| Crystal | Symmetry | Functional | DOS at the Fermi level [per eV per atom] |
|---|---|---|---|
| Nd2ReC2 | Pnma | DFT (r2SCAN) | 0.38 |